Calculated properties

H at a subsurface interstitial site of Ru(10-10), the most weakly bound atom of an adsorbed layer of 10.1 H atoms/nm² (7 per cell), with the others left on the surface, most stable site up to 2.15 Å deep
functional: rev-vdW-DF2
H height above the topmost atoms of the clean surface: -1.33 Å
d_min(H–Ru): 1.83 Å
nearest-neighbor H–H distance between this atom and the rest of the layer: 3.20 Å
AIM atomic charge q_H: -0.15 e

Si-terminated hexagonal MoSi2(10-11) slab with H in a subsurface interstitial position, 1.4 H atoms/nm², most stable site up to 2.15 Å deep
functional: rev-vdW-DF2
H height above the topmost atoms of the clean surface: -0.85 Å
d_min(H–Mo): 1.95 Å
d_min(H–Si): 1.98 Å
AIM atomic charge q_H: -0.34 e

chemisorbed H on stepped Rh(211), the most weakly bound atom of an adsorbed layer of 15.5 H atoms/nm² (11 per cell), with the others left on the surface, most stable site
functional: rev-vdW-DF2
H height above the topmost atoms of the clean surface: -0.23 Å
d_min(H–Rh): 1.82 Å
nearest-neighbor H–H distance between this atom and the rest of the layer: 2.46 Å
AIM atomic charge q_H: -0.09 e